Computed values

Cu6As (R-3m, #166) | r2SCAN | shortest Cu–Cu distance 2.38 angstrom | nearest-neighbour bond length d(Cu–As) 2.52 angstrom